Simulation summary

PBEsol on HSE06 geometries predicts that a pair made of a tungsten atom occupying a hafnium lattice site and an oxygen-site vacancy (W_Hf–V_O) in m-hafnium oxide (charge +2, spin 1, on the O site with 3 Hf at a mean 2.08 Å, about C1 symmetry, nucleus: O with 1 W at 2.17 Å and 3 Hf at 2.17 to 2.23 Å, 2.17 Å from the atom with the most spin) has a ¹⁷O Fermi contact term of -4.05 MHz, an axial component of the ¹⁷O hyperfine tensor, (A∥ − A_iso)/2 of -2.06 MHz, a CQ(¹⁷O) of -1.35 MHz and a ∫(ρ↑ − ρ↓) dV over the atom's Voronoi cell of 0.052 electrons.
r2SCAN on HSE06 geometries predicts that Pd on Zn's site in wurtzite ZnO (P63mc) (charge -1, spin 1/2, about Cs symmetry, nucleus: O with 3 Zn at 1.90 to 1.91 Å, 2.61 Å from the atom with the most spin) (remark: in a test radical the isotropic part was over 25% off the all-electron value) has a ¹⁷O Fermi contact term of -0.56 MHz and an axial component of the ¹⁷O hyperfine tensor, (A∥ − A_iso)/2 of -1.60 MHz.
DD-PBE0 on HSE06 geometries gives an iridium atom occupying a titanium lattice site (Ir_Ti) in rutile titanium dioxide (P4_2/mnm) (charge +1, spin 1, about D2h symmetry, nucleus: O with 1 Ir at 1.91 Å and 2 Ti at 2.04 to 2.05 Å, 1.91 Å from the atom with the most spin, mean of 2 alike) a ¹⁷O Fermi contact term of -3.41 MHz, an axial component of the ¹⁷O hyperfine tensor, (A∥ − A_iso)/2 of -7.52 MHz, a CQ(¹⁷O) of -4.21 MHz and a ∫(ρ↑ − ρ↓) dV over the atom's Voronoi cell of 0.180 electrons.
DD-PBE0 on HSE06 geometries gives a bismuth atom occupying a hafnium lattice site (Bi_Hf) in hafnon (hafnium silicate) (charge 0, spin 1/2, about D2d symmetry, nucleus: O with 1 Si at 1.63 Å, 1 Hf at 2.12 Å and 1 Bi at 2.35 Å, 2.35 Å from the atom with the most spin, mean of 4 alike) a ¹⁷O Fermi contact term of -14.3 MHz, an axial component of the ¹⁷O hyperfine tensor, (A∥ − A_iso)/2 of -10.7 MHz, a CQ(¹⁷O) of 3.25 MHz and a ∫(ρ↑ − ρ↓) dV over the atom's Voronoi cell of 0.061 electrons.